crystal & case & method & remark & result \\
\hline
gaseous CoI3 & name: cobalt triiodide & binary-encounter-Bethe (BEB) theory on G0W0 levels//ωB97X-D3(BJ) & not checked against measurements & Maxwellian electron-impact ionization rate coefficient at Te = 2 eV 1e-15 m³/s; Maxwellian electron-impact ionization rate coefficient at Te = 3 eV 7.2e-15 m³/s; Maxwellian electron-impact ionization rate coefficient at Te = 5 eV 4e-14 m³/s; Maxwellian electron-impact ionization rate coefficient at Te = 10 eV 1.7e-13 m³/s \\
(0001)-oriented α-Al2O3 with a hydroxylated surface, 15.3 bridge-bonded OH per nm² & reaction O-H* + O-SiCl3* → (O)2SiCl2* + HCl (later ligand exchange; following O-H* + SiCl4 → O-SiCl3* + HCl; the grafted Si is bonded to one O of the surface), cell cross-section 1.37 nm² parallel to the surface & rev-vdW-DF2//r2SCAN+rVV10 & not checked against measurements & reaction energy to infinitely separated products (best site among those sampled) 0.42 eV \\
transition state for diffusion of F into the Si-terminated hexagonal MoSi2(10-11) surface & fluorine coverage 1.4 nm⁻², connecting the most favorable sites at most 2.15 Å and 2.15–4.3 Å beneath the surface & rev-vdW-DF2 & rough, as the saddle is mainly a motion of other atoms; the saddle leads to a state with a displaced host atom & smaller of the two fluorine normal-mode frequencies transverse to the reaction path with the host immobilized 186 1/cm; larger of the two fluorine normal-mode frequencies transverse to the reaction path with the host immobilized 383 1/cm \\
a Si vacancy near the interface of SiO2 on Si(111) & 4.9 Å into the Si from interface 1, at a site bonded to 4 Si, Fermi level at the VBM of Si, against Si & DFT-HSE06 & one site in one model; the defect moves or rebonds away from this site; not checked against measurements & formation energy of the defect with charge q = -2 5.78 eV \\
tausonite (strontium titanium oxide) & interstitial argon atom & DFT-HSE06 & the guest may have taken a host atom's site & nearest-neighbour Ar–Ti distance, charge state 0 2.43 Å \\
amorphous indium gallium zinc oxide with an atomic ratio of In:Ga:Zn = 4:1:1 & O atom (bonded to 3 In and 1 Zn; 3.05 Å from the defect) at an O vacancy (charge +2; the missing O was bonded to 2 In and 1 Ga; nearest metals Ga at 2.2 Å, In at 2.3 Å, In at 2.4 Å, Zn at 3.0 Å and In at 3.0 Å) & LAK on r2SCAN geometries & such values missed their lab check; a learned potential made the glass; includes a lasting rearrangement of the glass & ¹⁷O C_Q 4.25 MHz \\
gaseous Zn2(C9H18NO)2(Et)2 in the saturated vapor over solid Zn2(C9H18NO)2(Et)2 (C9H18NO has SMILES CC1(C)CCCC(C)(C)N1[O-]) & molecular crystal, space group P-1, 1 formula unit per primitive cell, one ordered component of a disordered crystal & r2SCAN+rVV10//rev-vdW-DF2 & the same calculation in rev-vdW-DF2 missed its lab check on differences between like compounds; melting and decomposition are ignored & vapour-phase mole fraction at the temperature where the vapour pressure reaches 1 Torr 0.94 \\
substitutionally Ge-doped InAlP2 (P-4m2, 6.25% of P sites, 1.4×10²¹ cm⁻³) & non-SOC calculation, ordered alloy host at its undoped r2SCAN lattice constants, periodic neutral impurity array & DFT-r2SCAN & not checked against measurements & energy of the lowest minority-spin VBM-derived level relative to the undoped VBM -0.567 eV; minority-spin spectral weight of the lowest VBM sublevel 8 %; shift of the second-lowest minority-spin VBM-derived level upon doping -0.354 eV; spectral weight of the second-lowest minority-spin level derived from the valence-band edge 16 %; third-lowest split VBM level, shift on doping, minority spin 0.254 eV; spectral weight, third-lowest split VBM level, minority spin 41 % \\
N2 adsorbate on Ru(0001) precovered with acetylacetonate (acac) at an areal density of 2.5 nm⁻² & 1.59 nm² cell, acac: acetylacetonate & rev-vdW-DF2 & - & d(N_ads–Ru_surf), shortest 1.94 Å; N–N bond length in the adsorbate 1.13 Å \\
HfF4(-111) slab & reaction Hf* + 4 F* + CH3OH(g) → Hf vacancy + HfF3(OCH3)(g) + HF(g) at a top Hf atom (originally bonded to 6 F), simulation cell with a 1.78 nm² cross-section parallel to the surface & RPBE//r2SCAN+rVV10 & r2SCAN+rVV10 missed its lab check on which materials etch & ΔE_rxn per atom removed (overall reaction) 1.58 eV \\
the gas-phase dissociative electron attachment e⁻ + YCp2(SiH3) → YCp2 + SiH3⁻ & - & r2SCAN-D4//ωB97X-D3(BJ) & not checked against measurements & thermodynamic threshold energy at 0 K 1.37 eV \\
amorphous indium gallium zinc oxide with an atomic ratio of In:Ga:Zn = 2:3:1 & In atom (bonded to 5 O; 3.05 Å from the defect) at an O vacancy with one H 2.9 Å away (charge -1; as H on metal; the missing O was bonded to 1 In and 2 Ga; the metals nearest to the vacant site are Ga at 1.4 Å, Ga at 1.6 Å, In at 2.2 Å, Ga at 2.8 Å and Ga at 3.5 Å) & DFT-r2SCAN & such values missed their lab check, which had only other elements; a learned potential made the glass; metals trap two of the electrons, and in HSE06 such forms are almost never as stable as charge +1; the sign means little, as η is near 1 & C_Q(¹¹⁵In) -153 MHz; EFG tensor asymmetry 0.98 \\
amorphous In-Zn-O with In:Zn = 2:1 & H atom (of a hydroxyl; nearest O at 0.976 and 1.93 Å; its O has Zn at 2.00 Å (which has 4 O), Zn at 2.08 Å (5 O), In at 2.30 Å (6 O)) at interstitial H (charge -1; as a hydroxyl; nearest metals Zn at 2.4 Å, Zn at 2.5 Å, In at 2.7 Å, In at 2.8 Å and In at 3.0 Å) & HSE06 on r2SCAN geometries & such values missed their lab check, which had only other elements; a learned potential made the glass; metals trap two of the electrons, and in HSE06 such forms are almost never as stable as charge +1; includes a lasting rearrangement of the glass & C_Q(²H) 0.261 MHz; EFG tensor asymmetry 0.03 \\
ZrO2 in the tetragonal P42/nmc phase with 3.12% gallium and 3.12% vanadium substitution on the cation sublattice & fully relaxed, single Zr30GaVO64 SQS & r2SCAN+rVV10 & - & Ga effective coordination number 4.1; average first-shell bond length of Ga 1.909 Å; Zr effective coordination number 6.6; average first-shell bond length of Zr 2.146 Å; V effective coordination number 4.0; average first-shell bond length of V 1.745 Å \\
Re lattice diffusion in face-centred cubic Rh & - & DFT-r2SCAN & this method missed its lab check & E(substitutional Re) − E(most stable Re state there) 0.00 eV \\
Pt(111)/wz-AlN(0001)/Pt(111) heterostructure under short-circuit conditions & 8 cation planes thick, fcc Pt strained to fit the film, abrupt single-domain model, with 1 N added for each outermost cation at its top interface & TASK on r2SCAN+rVV10 geometries & not checked against measurements; an electrode reconstructed & difference in average electron barrier height of the two interfaces (polarization up minus down) -1.00 eV \\